* mercurous molybdate (Pnna), spin-restricted: r2SCAN+rVV10 enthalpy of formation -1.33 eV/atom
* Li2In3 (Cmmm): r2SCAN meta-GGA enthalpy of formation -0.27 eV/atom
* Cs3RhCl2F4 (I4/m): HSE06 hybrid DFT computed minimum direct band gap 3.68 eV
* Ti2O3F2 (Cmmm): HSE06 hybrid DFT computed band gap Eg 4.23 eV
* half-Heusler TiRhSn: r2SCAN+rVV10 maximum local magnetic moment 0.64 Bohr magnetons, magnetisation μ0M 0.20 T, absolute value of the spin polarization at EF 80 %, min(E_non-FM) − EFM 29 meV per magnetic atom
* SrGeS2 (P21/m), temperature: 300: Boltzmann equation in PET-MAD (on a structure that the potential relaxed and DFT didn't) average κL at room temperature (MLIP, BTE) 3.80 W m⁻¹ K⁻¹, lattice contribution to the thermal conductivity at room temperature, maximum over all directions (Boltzmann transport, machine-learnt potential) 5.30 W m⁻¹ K⁻¹, MLIP-BTE phonon thermal conductivity at room temperature, minimised over all directions 1.60 W m⁻¹ K⁻¹, κL,max/κL,min at room temperature (MLIP, BTE) 3.23, average isotopically pure lattice thermal conductivity at room temperature (BTE, machine-learning potential) 3.80 W m⁻¹ K⁻¹, MLIP-BTE average phonon linewidth normalized by frequency at room temperature 2.2 %
* Cs2TlBiF6 (cesium thallium bismuth fluoride) (I4/m): the Bethe-Salpeter equation (on r2SCAN's bands) S1 exciton binding energy (BSE) 0.615 eV, splitting between the lowest singlet and the lowest bright exciton 0.000 meV, total oscillator strength density of the lowest-lying bright exciton 1.66 per nm³, oscillator strength f of the lowest-energy bright exciton, maximized over light polarization 5.0 per nm³, singlet–triplet energy gap ΔEST 504.6 meV
* CsHg5Cl11 (cesium mercury chloride) (C2/m): G0W0 with the Bethe-Salpeter equation (from r2SCAN) (remark: estimated for the indirect exciton, with the direct one at 4.51 eV) computed optical gap E_opt from G_0W_0 plus the Bethe-Salpeter equation 4.25 eV